HSE run on Mg7ZnO8 in R-3m finished: computed E_gap = 5.42 eV